| compound | symmetry | system | lab value | theory | result |
|---|---|---|---|---|---|
| θ-Al2Cu | I4/mcm | - | a = 6.06 Å (C16), density 4.36 g/cm³ (θ) | r2SCAN | lattice parameter a 5.992 Å; lattice constant c 4.813 Å; mass density 4.517 g/cm3; nearest-neighbor distance averaged over all atoms 2.505 Å; average distance between Al and its 15 nearest neighbours 2.911 Å |
| GeSi10C | P3m1 | biaxial ε∥ = -1%, (0001) plane | - | GFN1-xTB (tight binding) | E_strained − E_unstrained 2.678 meV/atom; mean in-plane stress (negative in compression) -2.116 GPa |